ZnIBr (Pmmn, No. 59) | r2SCAN+D4 | conduction-band density of states effective mass 0.29 m_e | minimum energy separation to the next conduction band for states near the CBM 0.95 eV | m*e along the lightest axis 0.26 m_e | electron effective mass in the heaviest direction 0.33 m_e | energy separation to the next conduction band at the CBM 1.12 eV | density of states effective mass of holes mdh 4.23 m_e
Zr2HfNaN4 (Cmmm, No. 65) | DFT-r2SCAN | cell volume per atom 12.0 Å^3/atom
Sn2LiAs2 (R-3m, No. 166) | DFT-r2SCAN | net magnetic moment μ 0.00 μB/atom
LuLaSe3 (Cmcm, No. 63) | rev-vdW-DF2 | cell volume per atom 26.4 Å^3/atom
AcBr3 (actinium bromide) (P63/m, No. 176) | DD-r2SCANH with spin-orbit coupling | theoretical bandgap energy 6.08 eV
NbCo2Si2 (I4/mmm) | DFT-r2SCAN | crystal density 7.05 g/cm3 | energy above the convex hull of competing phases 121 meV per atom | cohesive energy per atom 5.53 eV/atom | density of states at the Fermi level 0.43 per eV per atom
Nb4BaO6 (P4/mmm, No. 123) | linear response in r2SCAN | r2SCAN electron-phonon coupling strength 0.26
Cu42Ba5P10 (P4/mmm, No. 123) | DFT-r2SCAN | cell volume per atom 14.9 Å^3/atom